Formula; Symmetry; Functional; Result
Tc(HF2)F4; No. 2; r2SCAN+rVV10; "shortest H–F bond length 1.14 Å; shortest Tc–F bond length 1.84 Å"
ThTcI; No. 166; r2SCAN+rVV10; "first-neighbor distance r(Tc–Tc) 2.49 Å; shortest Th–Tc bond length 2.97 Å; shortest Th–I bond length 3.32 Å"
KNa(BH4)2; No. 166; r²SCAN; "shortest B–H bond length 1.22 Å; shortest Na–H bond length 2.40 Å; shortest K–H bond length 2.75 Å"
Ca2CoNpO6; No. 14; r2SCAN+U; "shortest Np–O bond length 2.06 Å; shortest Co–O bond length 2.09 Å; shortest Ca–O bond length 2.34 Å"
VPd6Hg; No. 123; r²SCAN; "first-neighbor distance r(Pd–Pd) 2.70 Å; shortest V–Pd bond length 2.70 Å; shortest Pd–Hg bond length 2.78 Å"
C; No. 194; r2SCAN+rVV10; first-neighbor distance r(C–C) 1.42 Å
LiTlPm2S4; No. 63; r2SCAN+rVV10; "shortest Li–S bond length 2.36 Å; shortest Pm–S bond length 2.79 Å; shortest Tl–S bond length 3.16 Å"
IrCuSn4; No. 141; r²SCAN; "shortest Cu–Sn bond length 2.76 Å; shortest Ir–Sn bond length 2.77 Å"
Rb2KPuF6; No. 14; r²SCAN; "shortest Pu–F bond length 2.27 Å; shortest K–F bond length 2.61 Å; shortest Rb–F bond length 2.78 Å"
NiRu3Sb8; P2/m; r²SCAN; "shortest Ni–Sb bond length 2.59 Å; shortest Ru–Sb bond length 2.62 Å"
Tl2Mn2TiSe4; No. 12; r²SCAN; "shortest Mn–Se bond length 2.45 Å; shortest Ti–Se bond length 2.72 Å; shortest Tl–Se bond length 3.36 Å"
Sc5Cu4In; No. 123; r²SCAN; "shortest Sc–Cu bond length 2.80 Å; shortest Sc–In bond length 3.12 Å"
Ta3Co5B2; No. 127; r²SCAN; "shortest Co–B bond length 2.09 Å; shortest Ta–Co bond length 2.53 Å; shortest Ta–B bond length 2.56 Å"
K2ZrSnSe4; No. 10; r2SCAN+rVV10; "shortest Zr–Se bond length 2.69 Å; shortest Sn–Se bond length 2.93 Å; shortest K–Se bond length 3.17 Å"
Sc3Zr2Ag; P4/mmm; r²SCAN; "shortest Sc–Ag bond length 2.99 Å; shortest Sc–Zr bond length 3.19 Å; first-neighbor distance r(Sc–Sc) 3.24 Å"
SrFeBP2O8(OH)2; No. 15; r2SCAN+U; "shortest H–O bond length 0.99 Å; shortest B–O bond length 1.46 Å; shortest P–O bond length 1.50 Å; shortest Fe–O bond length 1.99 Å; shortest Sr–O bond length 2.55 Å"
La2Ir2Al; No. 15; r²SCAN; "shortest Ir–Al bond length 2.58 Å; shortest La–Ir bond length 3.03 Å"
Li3Gd(BO3)2; No. 14; r²SCAN; "shortest B–O bond length 1.37 Å; shortest Li–O bond length 1.87 Å; shortest Gd–O bond length 2.32 Å"
LiBaNpSe3; No. 63; r2SCAN+rVV10; "shortest Li–Se bond length 2.52 Å; shortest Np–Se bond length 2.91 Å; shortest Ba–Se bond length 3.27 Å"
Sr2HfTe4; No. 55; r2SCAN+rVV10; "shortest Hf–Te bond length 2.85 Å; shortest Sr–Te bond length 3.24 Å"
La3AgAu; No. 63; r²SCAN; "shortest La–Ag bond length 3.22 Å; shortest La–Au bond length 3.24 Å"
Cr4O7; P-1; r2SCAN+U; shortest Cr–O bond length 1.86 Å
RuPd4; I4/m; r²SCAN; "first-neighbor distance r(Pd–Pd) 2.74 Å; shortest Ru–Pd bond length 2.75 Å"
Ho3Al2; No. 136; r²SCAN; "first-neighbor distance r(Al–Al) 2.74 Å; shortest Ho–Al bond length 3.05 Å"
Cs3Co2Cl8; No. 166; r2SCAN+U+rVV10; "shortest Co–Cl bond length 2.22 Å; shortest Cs–Cl bond length 3.39 Å"
CaPbTi2O6; No. 38; r²SCAN; "shortest Ti–O bond length 1.75 Å; shortest Pb–O bond length 2.36 Å; shortest Ca–O bond length 2.37 Å"
LaZrFe2Ge2C; No. 8; r²SCAN; "shortest Fe–C bond length 1.90 Å; shortest Zr–C bond length 2.39 Å; shortest Fe–Ge bond length 2.41 Å; shortest La–C bond length 2.74 Å"
Sr2MnRhO6; No. 87; r2SCAN+U; "shortest Mn–O bond length 1.90 Å; shortest Rh–O bond length 1.99 Å; shortest Sr–O bond length 2.55 Å"
La4Rh3Ge; No. 25; r²SCAN; "shortest Rh–Ge bond length 2.64 Å; shortest La–Rh bond length 2.66 Å"
MgZnTe2; I-42d; r2SCAN+rVV10; "shortest Zn–Te bond length 2.65 Å; shortest Mg–Te bond length 2.78 Å"
Fr2SiB4O9; No. 5; r²SCAN; "shortest B–O bond length 1.36 Å; shortest Si–O bond length 1.61 Å; shortest Fr–O bond length 3.11 Å"
TlPu2F8; No. 12; r²SCAN; "shortest Pu–F bond length 2.30 Å; shortest Tl–F bond length 2.87 Å"